Formula & Symmetry & Case & measured & Functional & Remark & Result \\
\hline
HfZrBr$_{4}$Cl$_{4}$ & P2, #3 & - & - & PBE+D3(BJ) & doubtful & electron effective mass m* 4.38 m_e \\
NaBiF4 & R-3m & (11-20) surface, 6.0 Å film & - & PET-OMAD-S (machine-learned potential) & - & surface energy σ 0.4 J/m² \\
CuS$_{2}$ (copper disulfide) & Pa$\bar{3}$, #205 & (001) face, film 11.4 angstroms in thickness & - & r²SCAN & - & electron work function 5.3 eV \\
zinc-blende InAs & F-43m & N substituting for As, 1 in 16 & - & GGA-PBE & - & a-axis length 6.112 angstrom; mean dopant–neighbour distance over the 4 closest atoms 2.271 angstrom; atomic volume change ΔΩ/Ω$_{0}$ -3.688 % \\
GaN (gallium nitride) & - & (10$\bar{1}$0) face, film 5.6 angstroms in thickness & bulk GaN (hexagonal, P63mc): band gap = 3.45 eV & HSE06@PBE & - & computed electronic band gap 2.9 eV \\
spinel CoCr2O4 & Fd-3m & - & - & GGA-PBE & not the ground state & largest local spin magnetic moment μ$_{spin}$ 2.887 μB \\
AlGaN2 & P-4m2 & (100) surface, 14.1 Å film & - & PBE+D3(BJ) & - & ionization potential 5.6 eV \\
(11$\bar{2}$0)-oriented Zn$_{2}$STe surface & R3m, #160 & film 4.0 angstroms in thickness & - & revTPSS & - & computed smallest direct gap 2.890 eV \\
Nb$_{5}$Se$_{4}$ & I4/m, #87 & neutral vacant Nb site (12-fold site), 27-atom host supercell, Nb-rich regime & - & optB88-vdW & doubtful: it includes the strain energy of another functional's geometry & E$_{f}$ 1.3 eV \\
PdSe$_{2}$ (palladium diselenide) & Pbca, #61 & neutral Pd-on-Se antisite, 24-atom supercell & - & r2SCAN+rVV10 & - & mean outward relaxation of the nearest neighbours around the defect 0.037 angstrom; maximum displacement of a host atom from its unrelaxed position 0.168 angstrom \\
YBiSSe$_{2}$ & R3m, #160 & sheet, 1-layer & - & PET-OMat-S+D3(BJ) (machine-learned potential) & - & E$_{form}$ -1.2 eV/atom \\
Mn$_{3}$Fe$_{3}$Co$_{2}$ & P$\bar{4}$m2, #115 & vanadium at the Mn position (next to 4 Fe and 4 Mn), substitution level 1/12 & - & SevenNet-l3i5 (machine-learned potential) & - & energy of substitution -0.3 eV \\
Si3Ge3N8 & Pm & - & - & GGA-PBE & - & computed maximum gap around the Fermi energy 3.083 eV; computed electronic gap between occupied and empty levels 3.083 eV \\
TaNbC & P3m1, #156 & - & - & PET-OMAD-S (machine-learned potential) & - & polycrystalline shear modulus in the Voigt-Reuss-Hill approximation 89.12 GPa; E$_{Hill}$ 234.2 GPa; elastic stiffness constant C$_{11}$ 384.7 GPa; elastic stiffness constant C$_{12}$ 109.5 GPa; elastic stiffness constant C$_{13}$ 132.0 GPa; elastic stiffness constant C$_{33}$ 372.9 GPa \\
In$_{2}$TeSe & R3m, #160 & - & - & r2SCAN+D3(BJ) & without LO-TO splitting & highest optical phonon frequency at Γ 214 1/cm \\
CdAsP & I2$_{1}$2$_{1}$2$_{1}$, #24 & - & - & GGA-PBEsol & - & polycrystalline shear modulus in the Voigt-Reuss-Hill approximation 23.99 GPa; E$_{Hill}$ 61.74 GPa; enthalpy of mixing ΔH$_{mix}$ from the I4122 end members CdAs$_{2}$ and CdP$_{2}$ 19.94 meV per atom; VRH Poisson's ratio 0.287; longitudinal acoustic velocity (polycrystalline average) 3.912 km s⁻¹; transverse acoustic velocity v$_{T}$ in polycrystalline form 2.139 km s⁻¹ \\
diamond (carbon) & - & - & band gap = 5.48 eV (diamond, 0 K) & PBE0 & - & computed electronic band gap 6.1 eV \\
(100)-oriented WPt$_{3}$ surface & I4/mmm, #139 & film 5.9 angstroms in thickness & - & GGA-PBE & - & electron work function 5.3 eV \\
Sn3Ge2Si & P3m1 & As substituting for Sn (next to 3 Ge and 1 Sn), 1 in 12 & - & WC & doubtful: it includes the strain energy of another functional's geometry & energy of substitution 0.5 eV \\
(100)-oriented Na$_{2}$MgCl$_{4}$ surface & Pbam, #55 & film 6.9 angstroms in thickness & - & GGA-PBEsol & - & ⟨d$_{NN}$⟩ 2.527 angstrom; slab thickness between the outermost nuclei 6.218 angstrom; min. internuclear distance 2.391 angstrom \\
CsYHgS$_{3}$ & Cmcm, #63 & - & - & vdW-DF-cx & - & electron effective mass m* 0.33 m_e \\
Ta$_{3}$NbC$_{4}$ & Pm$\bar{3}$m, #221 & vanadium at the Nb position, substitution level 1/4 & - & GGA-PBE & - & a-axis length 4.461 angstrom; mean dopant–neighbour distance over the 6 closest atoms 2.189 angstrom; atomic volume change ΔΩ/Ω$_{0}$ -1.038 % \\
HfZrNbN$_{3}$ & P3m1, #156 & - & - & GGA-PBEsol & - & E$_{form}$ -1.7 eV/atom \\
Zr$_{3}$NbC$_{4}$ & R$\bar{3}$m, #166 & neutral vacant C site (next to 3 Nb and 3 Zr), 32-atom supercell & - & r2SCAN+rVV10 & - & D(E) averaged from about 0.4 eV below to about 0.4 eV above E$_{F}$ 0.239 states/eV per atom \\